Computed values

GGA-PBE predicts that chalcopyrite MgSiN2 (I-42d) (+1% [001] uniaxial strain) has a harmonic average of the effective mass of holes over crystal directions of 1.479 m0.
GGA-PBEsol gives LaYAl2O6 (I-42m) (remark: doubtful) a harmonic average of the effective mass of holes over crystal directions of 1.082 m0.
LDA predicts that ZnCl2 (Ibam) (remark: doubtful) has a harmonic average of the effective mass of holes over crystal directions of 1.141 m0.
r²SCAN predicts that a two-dimensional crystal of HfZrSe4 (+3% uniaxial strain along the shortest lattice vector) has a harmonic average of the effective mass of holes over crystal directions of 0.185 m0.
revTPSS predicts that rutile SnO2 (P42/mnm) has a harmonic average of the effective mass of holes over crystal directions of 1.376 m0.
RPBE predicts that ZrSnHf2Si4O16 (Immm) (-3.6% biaxial strain in the (001) plane) has a harmonic average of the effective mass of holes over crystal directions of 1.606 m0.
PBE+D3(BJ) predicts that SnSSe (Cm) (+1.6% biaxial strain in the (001) plane) has a harmonic average of the effective mass of holes over crystal directions of 0.559 m0, an elastic strain energy of 4.631 meV per atom and a direction-averaged in-plane stress σip (positive for tension) of 1.897 GPa.
GGA-PBE predicts that scheelite-type AgTcO4 (remark: doubtful) has a harmonic average of the effective mass of holes over crystal directions of 2.369 m0.
GGA-PBEsol gives sillimanite (Al2SiO5) ((100) plane strained biaxially by +1.6%) a harmonic average of the effective mass of holes over crystal directions of 2.426 m0, an elastic strain energy of 4.847 meV per atom and a direction-averaged in-plane stress σip (positive for tension) of 4.769 GPa.
PBEsol+U predicts that BaSrHfSnO6 (Pmmm) (remark: doubtful) has a harmonic average of the effective mass of holes over crystal directions of 1.155 m0.
GGA-PBE gives CsBa2Br5 (I4/mcm) (remark: doubtful) a harmonic average of the effective mass of holes over crystal directions of 2.710 m0.
LDA predicts that β-Sn3N4 (P63/m) has a harmonic average of the effective mass of holes over crystal directions of 3.488 m0.
GLLB-SC predicts that beta-quartz SiO2 (+2.4% biaxial (10-10) strain at constant perpendicular cell length) (remark: doubtful: the differences between the cells may be largely numerical noise or rounding) has a harmonic average of the effective mass of holes over crystal directions of 3.564 m0.
RPBE gives InGaAl2O6 (Cm) (+1% [100] uniaxial strain) (remark: doubtful) a harmonic average of the effective mass of holes over crystal directions of 3.425 m0.
GGA-PBEsol predicts that Cd5ZnS5Se (P3m1) has a harmonic average of the effective mass of holes over crystal directions of 0.359 m0.
GGA-PBEsol gives W3MoO12 (P4) (remark: doubtful) a harmonic average of the effective mass of holes over crystal directions of 1.775 m0.
PBE+D3(BJ) gives CuAlCl2Br2 (Cm) (+1% [010] uniaxial strain) (remark: doubtful) a harmonic average of the effective mass of holes over crystal directions of 2.913 m0.
r²SCAN gives B4N3P (Cm) ((001) plane strained biaxially by -1.5%) a harmonic average of the effective mass of holes over crystal directions of 0.322 m0, an elastic strain energy of 7.510 meV per atom and a direction-averaged in-plane stress σip (positive for tension) of -10.73 GPa.
GGA-PBE gives LuGa2AlO6 (R3) a harmonic average of the effective mass of holes over crystal directions of 2.657 m0.
GGA-PBEsol gives Li7NbO6 (R3) ((10-10) plane strained biaxially by +2%) a harmonic average of the effective mass of holes over crystal directions of 1.259 m0, an elastic strain energy of 3.633 meV per atom and a direction-averaged in-plane stress σip (positive for tension) of 3.546 GPa.
r²SCAN+rVV10 predicts that Sc2Ge2O5 (P-3m1) (remark: doubtful) has a harmonic average of the effective mass of holes over crystal directions of 1.070 m0.
GGA-PBE predicts that LaScSi2O7 (C2) (-3% biaxial (001) strain at constant perpendicular cell length) has a harmonic average of the effective mass of holes over crystal directions of 1.562 m0 and a direction-averaged in-plane stress σip (positive for tension) of -10.14 GPa.
r²SCAN+rVV10 gives Pb2HfSnO6 (P4/mmm) (remark: doubtful) a harmonic average of the effective mass of holes over crystal directions of 1.618 m0.
revPBE gives Sc2Ge2S5 (P-3m1) a harmonic average of the effective mass of holes over crystal directions of 0.506 m0.
GGA-PBEsol gives Sc2InGaO6 (P-3m1) ((0001) plane strained biaxially by -0.8%) a harmonic average of the effective mass of holes over crystal directions of 0.725 m0, an elastic strain energy of 2.054 meV per atom and a direction-averaged in-plane stress σip (positive for tension) of -3.328 GPa.
LDA gives InAlN2 (Pna21) (uniaxial [010] strain of +2%, laterally clamped) a harmonic average of the effective mass of holes over crystal directions of 0.490 m0.
GGA-PBEsol predicts that YLuAl2O6 (I-42m) (remark: doubtful) has a harmonic average of the effective mass of holes over crystal directions of 1.006 m0.
GGA-PBEsol predicts that InScO3 (C2/m) (cell parameters taken from InGaO3) has a harmonic average of the effective mass of holes over crystal directions of 2.132 m0.
r²SCAN gives Sc5InN6 (Cmmm) (remark: doubtful) a harmonic average of the effective mass of holes over crystal directions of 0.521 m0.
GGA-PBEsol gives LaSb5O12 (R-3m) ((0001) plane strained biaxially by -2.4%) (remark: doubtful) a harmonic average of the effective mass of holes over crystal directions of 1.486 m0.
GGA-PBEsol gives MgBeZn2S4 (R3m) (+2.4% [1-100] uniaxial strain) a harmonic average of the effective mass of holes over crystal directions of 0.513 m0.
LDA predicts that Ca4CSeI2 (C2/m) has a harmonic average of the effective mass of holes over crystal directions of 1.953 m0.